Ca2IrZn3Ga4 intermetallic (P-4m2) by r2SCAN meta-GGA -> plasma frequency 5.22 eV, root-mean-square Fermi velocity 7.06 ×10⁵ m/s, ρ0λ product 13.5 ×10⁻¹⁶ Ω m², lowest Drude plasma frequency 3.27 eV, highest plasma frequency ωp in any direction 5.96 eV, product of bulk resistivity and mean free path (ρ0λ) along the optimal axis 10.5 ×10⁻¹⁶ Ω m²
Ni6Ga5 intermetallic (C2/m) by r2SCAN meta-GGA -> plasma frequency 2.98 eV, root-mean-square Fermi velocity 3.07 ×10⁵ m/s, ρ0λ product 18.7 ×10⁻¹⁶ Ω m², lowest Drude plasma frequency 2.86 eV, highest plasma frequency ωp in any direction 3.18 eV, product of bulk resistivity and mean free path (ρ0λ) along the optimal axis 17.7 ×10⁻¹⁶ Ω m²
Mn6Ga2C (manganese gallium carbide) (P4/mmm) by r2SCAN meta-GGA -> plasma frequency 3.42 eV, root-mean-square Fermi velocity 3.43 ×10⁵ m/s, ρ0λ product 16.5 ×10⁻¹⁶ Ω m², lowest Drude plasma frequency 3.21 eV, highest plasma frequency ωp in any direction 3.52 eV, product of bulk resistivity and mean free path (ρ0λ) along the optimal axis 15.8 ×10⁻¹⁶ Ω m²
Pa2NHSe2 (Ibam) by r2SCAN meta-GGA -> plasma frequency 1.03 eV, root-mean-square Fermi velocity 1.71 ×10⁵ m/s, ρ0λ product 85.3 ×10⁻¹⁶ Ω m², lowest Drude plasma frequency 0.22 eV, highest plasma frequency ωp in any direction 1.31 eV, product of bulk resistivity and mean free path (ρ0λ) along the optimal axis 50.3 ×10⁻¹⁶ Ω m²
YPd4Ge12 (yttrium palladium germanide) (Im-3) by r2SCAN meta-GGA -> plasma frequency 3.34 eV, root-mean-square Fermi velocity 3.70 ×10⁵ m/s, ρ0λ product 18.8 ×10⁻¹⁶ Ω m²
TiPd12Al3 intermetallic (P4/mmm) by r2SCAN meta-GGA -> plasma frequency 3.61 eV, root-mean-square Fermi velocity 3.37 ×10⁵ m/s, ρ0λ product 14.9 ×10⁻¹⁶ Ω m², lowest Drude plasma frequency 2.57 eV, highest plasma frequency ωp in any direction 4.03 eV, product of bulk resistivity and mean free path (ρ0λ) along the optimal axis 12.6 ×10⁻¹⁶ Ω m²
Ca2LaMg2 intermetallic (Cmcm) by r2SCAN meta-GGA -> plasma frequency 2.25 eV, root-mean-square Fermi velocity 2.95 ×10⁵ m/s, ρ0λ product 31.2 ×10⁻¹⁶ Ω m², lowest Drude plasma frequency 1.38 eV, highest plasma frequency ωp in any direction 2.89 eV, product of bulk resistivity and mean free path (ρ0λ) along the optimal axis 20.3 ×10⁻¹⁶ Ω m²
SrPtCuSb2 (P4/nmm) by r2SCAN meta-GGA -> plasma frequency 3.93 eV, root-mean-square Fermi velocity 6.83 ×10⁵ m/s, ρ0λ product 22.9 ×10⁻¹⁶ Ω m², lowest Drude plasma frequency 2.59 eV, highest plasma frequency ωp in any direction 4.45 eV, product of bulk resistivity and mean free path (ρ0λ) along the optimal axis 18.3 ×10⁻¹⁶ Ω m²
Ba2Cu3Ge5 (barium copper germanide) (Ibam) by r2SCAN meta-GGA -> plasma frequency 3.46 eV, root-mean-square Fermi velocity 5.45 ×10⁵ m/s, ρ0λ product 24.5 ×10⁻¹⁶ Ω m², lowest Drude plasma frequency 2.71 eV, highest plasma frequency ωp in any direction 3.93 eV, product of bulk resistivity and mean free path (ρ0λ) along the optimal axis 18.6 ×10⁻¹⁶ Ω m²
NdCuAl3 (I4mm) by r2SCAN meta-GGA -> plasma frequency 4.61 eV, root-mean-square Fermi velocity 7.93 ×10⁵ m/s, ρ0λ product 19.5 ×10⁻¹⁶ Ω m², lowest Drude plasma frequency 4.05 eV, highest plasma frequency ωp in any direction 4.87 eV, product of bulk resistivity and mean free path (ρ0λ) along the optimal axis 18.2 ×10⁻¹⁶ Ω m²
Sr2Pt3InAl4 (P-4m2) by r2SCAN meta-GGA -> plasma frequency 4.78 eV, root-mean-square Fermi velocity 5.97 ×10⁵ m/s, ρ0λ product 13.2 ×10⁻¹⁶ Ω m², lowest Drude plasma frequency 2.95 eV, highest plasma frequency ωp in any direction 5.46 eV, product of bulk resistivity and mean free path (ρ0λ) along the optimal axis 10.0 ×10⁻¹⁶ Ω m²
Mg2Rh5GeP2 (P4/mbm) by r2SCAN meta-GGA -> plasma frequency 4.34 eV, root-mean-square Fermi velocity 5.64 ×10⁵ m/s, ρ0λ product 16.8 ×10⁻¹⁶ Ω m², lowest Drude plasma frequency 2.81 eV, highest plasma frequency ωp in any direction 6.39 eV, product of bulk resistivity and mean free path (ρ0λ) along the optimal axis 8.06 ×10⁻¹⁶ Ω m²
Pd5Te6 (palladium telluride) (C2/m) by r2SCAN meta-GGA -> plasma frequency 4.20 eV, root-mean-square Fermi velocity 5.05 ×10⁵ m/s, ρ0λ product 15.5 ×10⁻¹⁶ Ω m², lowest Drude plasma frequency 4.03 eV, highest plasma frequency ωp in any direction 4.37 eV, product of bulk resistivity and mean free path (ρ0λ) along the optimal axis 14.3 ×10⁻¹⁶ Ω m²
Hf3Pt12Al intermetallic (P4/mmm) by r2SCAN meta-GGA -> plasma frequency 2.51 eV, root-mean-square Fermi velocity 3.67 ×10⁵ m/s, ρ0λ product 32.2 ×10⁻¹⁶ Ω m², lowest Drude plasma frequency 2.18 eV, highest plasma frequency ωp in any direction 2.66 eV, product of bulk resistivity and mean free path (ρ0λ) along the optimal axis 29.4 ×10⁻¹⁶ Ω m²
ScAuGa5 intermetallic (P4/mmm) by r2SCAN meta-GGA -> plasma frequency 5.97 eV, root-mean-square Fermi velocity 8.74 ×10⁵ m/s, ρ0λ product 12.8 ×10⁻¹⁶ Ω m², lowest Drude plasma frequency 4.48 eV, highest plasma frequency ωp in any direction 6.59 eV, product of bulk resistivity and mean free path (ρ0λ) along the optimal axis 10.7 ×10⁻¹⁶ Ω m²
Y2CuZn3Al4 intermetallic (P-4m2) by r2SCAN meta-GGA -> plasma frequency 5.14 eV, root-mean-square Fermi velocity 7.84 ×10⁵ m/s, ρ0λ product 15.1 ×10⁻¹⁶ Ω m², lowest Drude plasma frequency 4.91 eV, highest plasma frequency ωp in any direction 5.25 eV, product of bulk resistivity and mean free path (ρ0λ) along the optimal axis 14.4 ×10⁻¹⁶ Ω m²
Mn2Fe intermetallic (P-62m) by r2SCAN meta-GGA -> plasma frequency 4.61 eV, root-mean-square Fermi velocity 5.36 ×10⁵ m/s, ρ0λ product 17.8 ×10⁻¹⁶ Ω m², lowest Drude plasma frequency 4.31 eV, highest plasma frequency ωp in any direction 5.14 eV, product of bulk resistivity and mean free path (ρ0λ) along the optimal axis 13.5 ×10⁻¹⁶ Ω m²
AgSn2Se4 (I-4) by r2SCAN+rVV10 -> plasma frequency 2.42 eV, root-mean-square Fermi velocity 4.26 ×10⁵ m/s, ρ0λ product 37.4 ×10⁻¹⁶ Ω m², lowest Drude plasma frequency 0.62 eV, highest plasma frequency ωp in any direction 2.94 eV, product of bulk resistivity and mean free path (ρ0λ) along the optimal axis 25.7 ×10⁻¹⁶ Ω m²
MgIr5Ga4 intermetallic (P4/mmm) by r2SCAN meta-GGA -> plasma frequency 4.98 eV, root-mean-square Fermi velocity 9.46 ×10⁵ m/s, ρ0λ product 20.2 ×10⁻¹⁶ Ω m², lowest Drude plasma frequency 4.55 eV, highest plasma frequency ωp in any direction 5.18 eV, product of bulk resistivity and mean free path (ρ0λ) along the optimal axis 18.4 ×10⁻¹⁶ Ω m²
Hf6NiTe2 (hafnium nickel telluride) (P-62m) by r2SCAN meta-GGA -> plasma frequency 2.99 eV, root-mean-square Fermi velocity 4.02 ×10⁵ m/s, ρ0λ product 22.5 ×10⁻¹⁶ Ω m², lowest Drude plasma frequency 0.96 eV, highest plasma frequency ωp in any direction 4.99 eV, product of bulk resistivity and mean free path (ρ0λ) along the optimal axis 8.10 ×10⁻¹⁶ Ω m²
Y2NbIr3 intermetallic (P63/mmc) by r2SCAN meta-GGA -> plasma frequency 3.50 eV, root-mean-square Fermi velocity 3.68 ×10⁵ m/s, ρ0λ product 15.8 ×10⁻¹⁶ Ω m², lowest Drude plasma frequency 3.39 eV, highest plasma frequency ωp in any direction 3.71 eV, product of bulk resistivity and mean free path (ρ0λ) along the optimal axis 14.8 ×10⁻¹⁶ Ω m²
Pt4Zn3In intermetallic (I4/mmm) by r2SCAN meta-GGA -> plasma frequency 7.11 eV, root-mean-square Fermi velocity 12.6 ×10⁵ m/s, ρ0λ product 12.7 ×10⁻¹⁶ Ω m², lowest Drude plasma frequency 6.29 eV, highest plasma frequency ωp in any direction 8.52 eV, product of bulk resistivity and mean free path (ρ0λ) along the optimal axis 8.78 ×10⁻¹⁶ Ω m²
Ag6InSb (Pmm2) by r2SCAN meta-GGA -> plasma frequency 5.62 eV, root-mean-square Fermi velocity 9.22 ×10⁵ m/s, ρ0λ product 15.1 ×10⁻¹⁶ Ω m², lowest Drude plasma frequency 5.11 eV, highest plasma frequency ωp in any direction 6.47 eV, product of bulk resistivity and mean free path (ρ0λ) along the optimal axis 12.4 ×10⁻¹⁶ Ω m²
Y4ZnSe3 (Pm-3m) by r2SCAN meta-GGA -> plasma frequency 2.75 eV, root-mean-square Fermi velocity 3.64 ×10⁵ m/s, ρ0λ product 27.1 ×10⁻¹⁶ Ω m²